Calculated properties

With HSE06 ΔSCF on r2SCAN+rVV10 geometries, we obtain for a surface Hf atom (bonded to 3 O and 4 F, and to F of the adsorbate; 2.1 Å below the adsorbate-free surface's top heavy atom) beside intact adsorbed HF on monoclinic HfO₂(-111) fluorinated to 18.3 F atoms/nm² (adsorbed at a surface density of 0.76 × 10¹⁴ per cm²) (remark: its lab check passed, but had no case like this; the surface is metastable, as it has a lower form; a bond of the surface opens; less sure for a transition metal in a compound) a Hf 4f7/2 binding energy shift relative to the substrate peak of 1.14 eV.